DFT results

Task: estimate the HSE06 result for ScCuSi in Pnma.
Answer: calculated E$_{gap}$ 0.00 eV

Q: What does r²SCAN give for Ba3Au2In9 in Immm?
A: The Ba 5d projected DOS at the Fermi level (states/eV per Ba atom) is 0.51, the Au 5d projected DOS at the Fermi level (states/eV per Au atom) is 0.081, the In 5s projected DOS at the Fermi level (states/eV per In atom) is 0.073 and the In 5p projected DOS at the Fermi level (states/eV per In atom) is 0.31.

Q: What does r²SCAN give for zirconium rhodium nitride (Zr$_{3}$RhN) in Cmcm, No. 63?
A: The principal component of the electric field gradient at the rhodium site is 11.7 ×10²¹ V/m², the Rh quadrupolar asymmetry parameter η$_{Q}$ is 0.63, the principal component of the electric field gradient at the nitrogen site is -0.54 ×10²¹ V/m², the N quadrupolar asymmetry parameter η$_{Q}$ is 0.72, the N quadrupolar coupling constant C$_{Q}$ (absolute value) is 0.268 MHz and the highest N NQR frequency is 0.249 MHz.

Task: estimate the r2SCAN+rVV10 result for RuBr3 in P63/mcm.
Answer: elastic tensor component C$_{11}$ 29.6 GPa, elastic tensor component C$_{12}$ 9.2 GPa, elastic tensor component C$_{13}$ 9.2 GPa, elastic tensor component C$_{33}$ 90.1 GPa and elastic tensor component C$_{44}$ 6.0 GPa

Task: estimate the r²SCAN result for ScMgRuPd intermetallic in P4mm, No. 99.
Answer: ρλ figure of merit along the worst transport axis 16.6 ×10⁻¹⁶ Ω m²

Task: estimate the HSE06 result for CdIn$_{2}$GeAs$_{4}$ in I-42m, No. 121.
Answer: calculated E$_{gap}$ 0.47 eV

Task: estimate the r²SCAN result for CaBi2B4O10 in P-1.
Answer: formation energy relative to the convex hull 0.0 meV per atom, cohesive energy 5.90 eV per atom, density 5.45 g/cc and formation energy with SOC -2.321 eV per atom

Q: What does r²SCAN give for PuRuAsH$_{2}$ in Cmcm, No. 63?
A: The bare Drude plasma energy is 2.55 eV, the lowest unscreened intraband plasma energy over electric-field directions is 1.33 eV, the lowest volume plasmon energy E$_{p}$ is 18.25 eV, the fraction of incident sunlight absorbed by an opaque specimen is 51 %, the T$_{lum}$ (film thickness 10 nm) is 32 % and the hyperbolic bandwidth is 0.00 eV.

Task: estimate the r²SCAN result for vanadium molybdenum boride (VMo$_{2}$B$_{2}$) in Cmmm, No. 65.
Answer: 3d-projected electron count per V site in the occupied bands 3.8, mean energy of the filled vanadium 3d states measured from the Fermi level -2.22 eV, 4d-projected electron count per Mo site in the occupied bands 5.2, mean energy of the filled molybdenum 4d states measured from the Fermi level -3.51 eV, 2p-projected electron count per B site in the occupied bands 2.5 and mean energy of the filled boron 2p states measured from the Fermi level -5.33 eV

Q: What does r²SCAN give for the 237Np Mössbauer spectrum of potassium yttrium neptunium oxide (K$_{2}$YNpO$_{6}$) in Fm-3m, No. 225?
A: The δ(Np) relative to NpAl$_{2}$ is -84 mm/s and the signed quadrupole coupling constant (QCC) of Np is 0.00 mm/s.

Q: What does HSE06 give for sodium terbium bismuth sulfide (Na$_{3}$TbBi$_{2}$S$_{6}$) in C2/m, No. 12 (remark: 4f levels left out)?
A: The calculated minimum vertical gap between the valence and conduction bands is 2.98 eV.

Q: What does r²SCAN give for potassium sodium rhodium hydride (KNa$_{2}$RhH$_{6}$) in P-3m1, No. 164?
A: The basal-plane hole effective mass is 27 m_e and the effective hole mass along the crystallographic c axis is 25 m_e.

Task: estimate the r2SCAN+U shifted to the HSE06 gap result for KVCl$_{2}$F$_{2}$ in Cmmm, No. 65.
Answer: n$_{a}$(589 nm) 1.68, b-axis refractive index at 589 nm 1.61 and refractive index n in the crystallographic c direction at λ = 589 nm 1.78

Q: What does r²SCAN give for barium indium oxide (Ba$_{2}$In$_{2}$O$_{5}$) in Pmm2, No. 25?
A: The average Bader volume per Ba atom is 23.3 Å3, the average Bader volume per In atom is 14.4 Å3 and the average Bader volume per O atom is 15.2 Å3.

Task: estimate the r2SCAN+rVV10 result for thallium indium gallium iodide (Tl$_{3}$In$_{2}$GaI$_{6}$) in C2/m, No. 12.
Answer: principal component of the electric field gradient at the indium site 0.57 ×10²¹ V/m², In quadrupolar asymmetry parameter η$_{Q}$ 0.29, In quadrupolar coupling constant C$_{Q}$ (absolute value) 10.7 MHz, highest In NQR frequency 1.77 MHz, principal component of the electric field gradient at the gallium site -0.70 ×10²¹ V/m² and Ga quadrupolar asymmetry parameter η$_{Q}$ 0.43

Q: What does r2SCAN+rVV10 give for K2HfBr2Cl4 in C2/m?
A: The nearest-neighbour Hf–Cl distance is 2.45 Å, the nearest-neighbour Hf–Br distance is 2.62 Å and the nearest-neighbour K–Cl distance is 3.26 Å.